Calculated properties

PBE0-D3(BJ)/SMD//B3LYP-D4 gives the aqueous-phase reaction between SiF(NHSiH3)3 and NH3 forming SiH3(NH2) and SiF(NH2)(NHSiH3)2 (undissociated molecules at 1 mol/L in pure water, no explicit solvent) (remark: checked against only a few measurements) a Gibbs free energy of reaction at 25 °C of 10.0 kJ/mol.